1. tantalum niobium carbide TaNb₂C₂ in R3̄m: BEEF-vdW formation energy -0.60 eV/atom
2. magnesium niobium sulfide Mg₄NbS₅ in I4/m: HSE formation energy -1.26 eV/atom
3. ditungsten nitride in Pmmn: HSE formation energy -0.12 eV/atom; vs lab value: W2N (Fm-3m): formation enthalpy = -17 kcal/mol, or -0.246 eV/atom (298 K)
4. AgSbSe in Pnma: GGA-PBEsol formation energy -0.04 eV/atom